Simulation summary

crystal	observed	theory	remark	work of separation [J/m2]	effective work of adhesion min(W_sep, 2γ_metal) [J/m2]	contact angle [deg]
Ag(111) on top of SiO2(0001) (quartz structure)	Ag on SiO2: work of adhesion 0.174 J/m² (1373 K, liquid metal, in He-5%H2, sessile drop)	r2SCAN+rVV10	this method failed a lab check: a work of adhesion's change between two substrates	0.32	0.32	138